| formula | space group | case | functional | largest wavenumber from the one-atom partial Hessian (rest of the lattice frozen) [cm-1] | Einstein wavenumber along the intermediate principal axis (all other atoms fixed) [cm-1] | ν̃_E (softest axis, all other atoms fixed) [cm-1] |
|---|---|---|---|---|---|---|
| 4H-SiC | - | As-for-Si substitution paired with a Cl-for-C substitution, 4H polytype, charge -1, C1 but nearly Cs symmetry, atom: the defect's Cl, with 3 Si as neighbours | r²SCAN | 326 | 248 | 234 |
| wurtzite AlN | P63mc | Be on Al's site next to Ti on Al's site, charge +1, Cs symmetry, atom: the defect's Be, with 3 N as neighbours | r²SCAN | 669 | 587 | 452 |